DFT results

Within PET-OMat-S+D3(BJ) (machine-learned potential), orthorhombic Cu2 Li1 Na1 S2 (Imm2) is found to have a formation energy per atom of -0.7 eV atom⁻¹. tetragonal Mg2 O3 Zn1 (I4/mmm) (uniaxial strain ∥ [001]: +0.8%) was studied in PBEsol, where its strain energy equals 0.301 meV per atom and its uniaxial stress (tension positive) equals 1.665 GPa. In experiments on TaGe0.5Si1.5 (alloy), the band gap is 0 eV (metallic, no gap). Within PBEsol, monoclinic Ge1 Si3 Ta2 (C2) is found to have a theoretical band gap Eg of 0.0 eV. Within PBEsol, tetragonal Cu2 Ge1 Si1 Y1 (I4mm) is found to have a K0 of 121 GPa. Within PBEsol+DMFT, hexagonal Cu1 In3 Mg3 Ni2 (P-62m) is found to have a long-time d-shell moment in the paramagnet (maximum over sites) of 0.031 Bohr magnetons, a highest instantaneous on-site magnetic moment of the d electrons of 0.923 Bohr magnetons and a QP mass enhancement of 1.130. monoclinic Se4 Ti1 Zr1 (P2/m) was studied in HSE06 (remark: doubtful: it includes the strain energy of another functional's geometry), where its formation energy per atom equals -1.4 eV atom⁻¹. Within OFR2, tetragonal N3 Ti2 W2 (I4/mmm) is found to have a volume per atom of 11 A^3/atom. Within r2SCAN, tetragonal C1 N2 Nb2 Ti1 (I4/mmm) is found to have a DOS within ~0.2 eV of EF of 0.335 states/eV per atom, a Drude plasma energy ħω_p averaged over directions of 7.355 eV, a basal-plane Drude plasma energy ħω_p of 8.851 eV, a bare c-axis plasma frequency ωp,c of 2.365 eV, a (ρλ)_avg over directions of 7.657 10⁻¹⁶ Ω m² and a ρλ perpendicular to the c-axis of 5.353 10⁻¹⁶ Ω m². CsKBe2Br6 (Cm) (-1.5% biaxial strain in the (100) plane) was studied in r2SCAN, where its d_max from Br to its first coordination shell equals 2.277 Å and its perpendicular strain ε⊥ along the (100) normal equals 1.020 %. SrPdCd4 (F-43m) was studied in MS0, where its volume per atom equals 22 A^3/atom. Within PBEsol+DMFT, Ni3AgN (Pm-3m) is found to have a long-time d-shell moment in the paramagnet (maximum over sites) of 0.254 Bohr magnetons, a highest instantaneous on-site magnetic moment of the d electrons of 1.057 Bohr magnetons and a QP mass enhancement of 1.811. cubic Ir1 Mg1 Pb1 Sc1 (F-43m) was studied in r2SCAN, where its formation energy per atom equals -0.4 eV atom⁻¹.